We ran r2SCAN on a (110) slab of V4MnAl (P4/mmm, #123) (6.3 Å thick) (remark: doubtful) and found that its net magnetic moment μ is 0.40 Bohr magnetons per atom.

When ZrTi6Ge4 (C2/m, #12) is calculated with r2SCAN, the density of states within about 0.4 eV of the Fermi energy is 0.902 states/eV per atom.

We ran r2SCAN on CdHgZnSe3 (Cm, #8) and found that its mean atomic volume is 26.8 Å3/atom.

We ran r2SCAN+D3(BJ) on TaMo4S6Se4 (Cm, #8) and found that its density of states within about 0.4 eV of the Fermi energy is 0.231 states/eV per atom.

When a (11-20) slab of Ca4N2BrI (R-3m, #166) (7.4 Å thick) is calculated with HSE06, the ionization energy is 3.81 eV.

When a (11-20) slab of Ba4SSe3 (R-3m, #166) (6.9 Å thick) is calculated with HISS, the electron affinity is 2.04 eV.

When a Hg substitutional on Ag in MgAg2SiSSe3 (Cm, #8) (1 out of 8) is calculated with EV93, the calculated HOMO-LUMO gap is 0.000 eV.

When neutral interstitial Li in CsRbHgF6 (P3m1, #156) (27-atom supercell) is calculated with PBEsol, the density of states within about 0.4 eV of the Fermi energy is 0.580 states/eV per atom.

We ran r2SCAN+D3(BJ) on VNbO4 (Pmma) and found that its highest spin magnetic moment among all atomic sites is 1.392 μ_B.

We ran HISS on a (010) slab of Ni2Zr2Ge3 (Cmcm, #63) (8.5 Å thick) (remark: doubtful: it includes the strain energy of another functional's geometry) and found that its γ_surf is 1.07 J m⁻².

We ran r2SCAN on a Te substitutional on Se (site 4 of 5) in a sheet of Ga6Se5S (1 out of 15) (remark: doubtful) and found that its ionization energy is 6.10 eV.

We ran PET-OMat-S (machine-learned potential) on SrPd2In (P63/mmc) and found that its minimum optical phonon frequency ω_min at the Γ point (imaginary modes negative) is 37.92 cm⁻¹.

We ran optB88-vdW on CsRb4I5 (Immm, #71) and found that its electron band mass is 0.34 m0.

We ran r2SCAN on a Co substitutional on Ni (next to 12 Ni) in CrNi7 (Fm-3m, #225) (1 out of 28) and found that its density of states within about 0.4 eV of the Fermi energy is 1.167 states/eV per atom, its degree of spin polarisation around EF is -25.02 %, its total spin moment ms of the cell is 29.08 μ_B and its highest spin magnetic moment among all atomic sites is 2.698 μ_B.

When AgAl2In3Se8 (P-4, #81) is calculated with r2SCAN, the polycrystalline shear wave velocity is 1.835 km s⁻¹ and the θD^el is 202.3 K.

When a neutral Fe vacancy in SrLaFeSnO6 (Pc) (40-atom cell) is calculated with PBEsol (remark: not the ground state), the highest spin magnetic moment among all atomic sites is 3.076 μ_B.

We ran r2SCAN on a Hf substitutional on Sc in Sc4Zr (C2/m, #12) (1 out of 24) and found that its density of states within about 0.4 eV of the Fermi energy is 1.449 states/eV per atom.

We ran revTPSS on a (010) slab of MgBe2Se3 (Cc, #9) (17.3 Å thick) (remark: doubtful: it includes the strain energy of another functional's geometry) and found that its γ_surf is 0.49 J m⁻².

When a (001) slab of platinum disulphide (Fd-3m, #227) (10.0 Å thick) is calculated with PBEsol, the calculated minimum direct energy gap is 0.446 eV.

When a neutral C vacancy defect (site 3 of 4) in Ti5V3C4 (Cm, #8) (36-atom cell, μi = μi(pure element)) is calculated with r2SCAN, the ΔEf is 2.80 eV.

We ran HSE06 on a Si substitutional on Ga in BaSrPd2Ga2 (P-3m1, #164) (1 out of 8) and found that its density of states within about 0.4 eV of the Fermi energy is 0.607 states/eV per atom.

We ran HSE06 on MoIr8 (I4/mmm, #139) and found that its density of states within about 0.2 eV of the Fermi energy is 0.581 states/eV per atom.

When the (11-20) surface of Ta2N (P-31m) (5.3 Å film) is calculated with PBEsol, the γ_surf is 3.44 J m⁻².

When a neutral Al vacancy defect (6-fold site) in MgGaAlO4 (Cm, #8) (28-atom supercell) is calculated with r2SCAN, the mean radial shift ⟨Δr⟩ of the defect's first neighbours (negative if inward) is 0.222 Å and the largest displacement magnitude among host-lattice atoms is 0.269 Å.